Co1 Pd1 V6 (Pm-3), neutral Vac_{Pd} defect, 32-atom cell, from the pure elements
functional: MS-B86bl
remark: doubtful: it includes the strain energy of another functional's geometry
formation energy E_f: 3.87 eV

Ag1 Bi2 Cl1 Se3(010) surface (P21/m), 8.2 Å film
functional: r2SCAN
remark: doubtful: it includes the strain energy of another functional's geometry
surface formation energy: 0.34 J/m^2

Ca2 Cu4 P1 Si3 (P4mm)
functional: LDA
DOS near EF (about ±0.4 eV): 0.262 states/eV per atom

Ni2 Si1 (Pmmn), neutral V_{Ni} defect (12-fold site), 36-atom cell
functional: PBEsol
DOS near EF (about ±0.4 eV): 0.469 states/eV per atom

CaH2O2 (P-3m1), neutral Ca vacancy, 45-atom cell, from the pure elements
functional: optB88-vdW
remark: doubtful: it includes the strain energy of another functional's geometry
formation energy E_f: 10.54 eV

B2 Rh3 Y1 (P6/mmm), N_{B} defect, 1 in 12
functional: vdW-DF
remark: doubtful: it includes the strain energy of another functional's geometry
substitutional energy: 1.88 eV

Ag2 Pd1 Pt1 Rh2 (C2/m)
functional: MACE-MPA-0 (machine-learned potential)
shear modulus (VRH average): 57.57 GPa
aggregate Young's modulus Y (VRH): 153.7 GPa
maximum zone-centre vibrational frequency of the computational cell: 200.3 cm⁻¹
mixing enthalpy with respect to P2/m RhPtAg and P2/m PdRhAg: -4.109 meV/atom
polycrystalline Poisson's ratio ν (Hill average): 0.335
polycrystalline P-wave velocity: 4.276 km s⁻¹

C1 Hf2 Zr2 (C2/m)
functional: HSE06
DOS near EF (about ±0.4 eV): 0.540 states/eV per atom

Fe3 Ni2 Pt1(100) surface (Pmma), 5.5 Å film
functional: PBEsol+DMFT
calculated VBM–CBM gap: 0.00 eV

TlGeSbBr6 (P312), (11-20) surface, 14.3 Å film
functional: HISS
remark: doubtful: the cells may differ in a second way, such as a distortion that only some of them made, so their differences needn't come from the stated change
calculated direct gap Eg,dir: 3.403 eV

Co6 P4 Ti1 (P-6m2), S_{P} defect (6-fold site), 1 in 12
functional: vdW-DF2
DOS near EF (about ±0.4 eV): 0.859 states/eV per atom

MgGa (Cmcm), (110) surface, 11.0 Å film
functional: PBEsol
calculated VBM–CBM gap: 0.00 eV

Zr2V3Al (R-3m), neutral V-on-Al antisite, 24-atom cell, from the pure elements
functional: PBEsol
formation energy E_f: 0.58 eV

beta-Mn3Al9Si
functional: vdW-DF2
remark: doubtful: the moment doesn't fit the electron count, so bands are partly filled on this k-mesh
largest single-site spin moment (m_max): 1.129 μ_B

Pd2 Se1 Sn2 Te7 (P1)
functional: HSE06
DOS near EF (about ±0.4 eV): 0.339 states/eV per atom

Sc1 Te1(110) surface (P4/nmm), 8.4 Å film
functional: HSE06
calculated VBM–CBM gap: 0.00 eV

Al4 Co5 Cr1 (P4/mmm)
functional: r2SCAN
magnetization M: 0.37 Bohr magnetons per atom

Rh5 W4 Zn1 (P4/mmm)
functional: SevenNet-l3i5 (machine-learned potential)
V/N: 15.0 Å^3/atom

Al1 Co2 Ni1(100) surface (I-4m2), 5.4 Å film
functional: mBEEF
magnetization M: 0.88 Bohr magnetons per atom

Bi2O2ClBr (P4mm), sheet, 2 layers
functional: vdW-DF-cx
ionization potential: 7.33 eV

Pd6 Ta1 Te1 (P4/mmm), neutral V_{Pd} defect (next to 8 Pd, 2 Ta and 2 Te), 32-atom cell, from the pure elements
functional: r2SCAN-L
remark: doubtful: it includes the strain energy of another functional's geometry
formation energy E_f: 1.18 eV

O3 V1 Zn1(001) surface (P-1), 15.0 Å film
functional: HSE06
ionization potential: 6.65 eV

C5 Ta4 W1(100) surface (C2/m), 13.5 Å film
functional: PBEsol
work function φ: 4.33 eV

Cu2 Ga1 Mn1(110) surface (Fm-3m), 4.1 Å film
functional: PBEsol
surface formation energy: 1.53 J/m^2

Ge1 O3 Sn1 (R-3)
functional: r2SCAN+rVV10
median energy of optical transitions: 7.378 eV

Mo1 Nb3 (Fmmm)
functional: LDA
DOS near EF (about ±0.4 eV): 1.088 states/eV per atom

Ir1 Mo1 O6 Ru1 (P3m1)
functional: r2SCAN+rVV10
remark: doubtful: it includes the strain energy of another functional's geometry
formation energy per atom: -1.21 eV/atom

Mg1 Pd1 Rh1 Zn1(110) surface (F-43m), 4.3 Å film
functional: r2SCAN
average nearest-neighbour interatomic distance: 2.570 Å
slab thickness between the outermost nuclei: 2.724 Å
smallest interatomic separation: 2.526 Å

Sc2RuBi (P4/mmm), Hf substituting for Sc, 1 in 16
functional: PBEsol
substitutional energy: 0.41 eV

Ag2 F10 Mg3 Zn1 (Cm)
functional: r2SCAN
electron effective mass m*: 0.55 m_0

B2 Mo3 (P4/mbm), Ge_{Mo} defect (6-fold site), 16.7% Ge
functional: r2SCAN
lattice constant a: 6.015 Å
lattice parameter c: 3.190 Å
doped-site bond distance d_avg, averaged over the 6 nearest neighbours: 2.438 Å
relative change in mean atomic volume: 0.709 %

Ni1 Ru1 Y2 (Fm-3m), neutral V_{Ni} defect, 32-atom cell
functional: r2SCAN
mean radial displacement of the defect's first coordination shell (positive outward): -0.011 Å
maximum host-atom displacement: 0.028 Å